DFT results

When GaZnPdMg₂ (P2₁/m) is calculated with r2SCAN, the interband ε2 (0.5 eV) is 91, the interband ε2 (0.75 eV) is 71, the interband ε2 (1 eV) is 55, the interband ε2 (1.25 eV) is 39, the interband ε2 (1.5 eV) is 24 and the interband ε2 (2 eV) is 15.

We ran r2SCAN+rVV10 on C₃₂H₂₆O₈ (P1̄) and found that its electron density of states mass is 6.2 m_e, its effective density of conduction states at 300 K is 3.9e+20 per cm³, its distance to the next conduction band is 1.23 eV, its hole mass is 11 m_e, its hole density of states mass is 8.0 m_e and its effective density of valence states at 300 K is 5.6e+20 per cm³.